First-principles data

- one NO molecule on free-standing monolayer h-BN with a triangular nine-atom hole (six B and three N) whose 9 rim atoms each carry one H, in its physisorption well on the way in: r2SCAN+rVV10 shortest distance from the molecule's N to the sheet's B 3.31 Å, N-O bond length in the molecule 1.159 Å, largest displacement of an atom of the sheet 0.12 Å, net spin moment 1 μB